L10 AuCu [P4/mmm], Sb substituting for Cu, 1 in 16 by BEEF-vdW (remark: doubtful: it includes the strain energy of another functional's geometry) -> ΔE_sub 0.6 eV
tetragonal MgMnAu2 intermetallic [P4/mmm] by r2SCAN meta-GGA -> N(E) within ~0.4 eV of EF 0.342 states/eV per atom, spin polarization near the Fermi level -20.41 %, largest local spin magnetic moment μ_spin 4.314 Bohr magnetons
PbSn2SSe2 [I4/mmm], (110) surface, 11.8 Å film by DFT-LDA -> conduction band minimum below the vacuum level 3.8 eV
monoclinic Ti2NbPd8 intermetallic [C2/m], (001) face, 6.0 Å thick film by optB88-vdW -> calculated band-gap energy 0.0 eV